Simulation summary

Q: What does ωB97X-D3(BJ) give for gaseous ReCl2⁺ (quintet, cation of: rhenium dichloride)?
A: The Re-Cl distance (center to ligand) is 2.157 Å and the Cl-Re-Cl angle is 120 degrees.

Task: estimate the ωB97X-V result for the pre-reactive complex for gas-phase ligand exchange between ReCl₅ and Si₂H₆ to form ReHCl₄ and SiH₃SiH₂Cl (triplet state).
Answer: Re-Cl distance (bond that the reaction breaks) 2.32 Å, Re-Cl Mayer bond order (bond that the reaction breaks) 0.99, Si-H distance (bond that the reaction breaks) 1.54 Å, Si-H Mayer bond order (bond that the reaction breaks) 0.61, Re-H distance (bond that the reaction forms) 1.96 Å and Re-H Mayer bond order (bond that the reaction forms) 0.29